First-principles data

Calculations on an yttrium-on-zirconium substitution paired with a tungsten-on-hafnium substitution in HfZrO$_{4}$ in Pc (ordered alloy) with r²SCAN (remark: some electrons of W_Hf–Y_Zr(-7) may be the host's own; W_Hf–Y_Zr(-7) may not be converged) yield a metastable (-6/-7) level relative to the valence band maximum of 4.55 eV.

With r²SCAN, we obtain for Ba on Hf's site next to Ca on Hf's site in monoclinic HfO2 in P21/c (remark: the host may rearrange around Ba_Hf–Ca_Hf(0)) a metastable (0/-1) level relative to the valence band maximum of 0.96 eV.

With PBE0, we obtain for a nitrogen-on-oxygen substitution paired with a hafnium-on-aluminum substitution in sapphire (Al$_{2}$O$_{3}$) (remark: Hf_Al–N_O(+4) may not be converged) a metastable (+4/+3) level relative to the valence band maximum of 0.86 eV.

With HSE06, we obtain for a germanium-on-silicon substitution paired with a germanium-on-silicon substitution in alpha-quartz SiO$_{2}$ (remark: Ge_Si–Ge_Si(-2) has rearranged away from the named sites; some electrons of Ge_Si–Ge_Si(-2) may be the host's own; the host may rearrange around Ge_Si–Ge_Si(-2)) a metastable (-1/-2) level relative to the valence band maximum of 7.00 eV and a metastable (-1/-2) level's depth below the conduction band minimum of 0.78 eV.

Calculations on Ca on Zr's site next to F on O's site in monoclinic ZrO2 in P21/c with HSE06 yield a metastable (0/-1) level relative to the valence band maximum of 0.69 eV and a metastable (0/-1) level's depth below the conduction band minimum of 4.51 eV.

With HSE06, we obtain for C on O's site next to interstitial Li in beta-Ga2O3 in C2/m (remark: the host may rearrange around C_O–Li_i(+3)) a metastable (+3/+2) level relative to the valence band maximum of 2.19 eV and a metastable (+3/+2) level's depth below the conduction band minimum of 1.99 eV.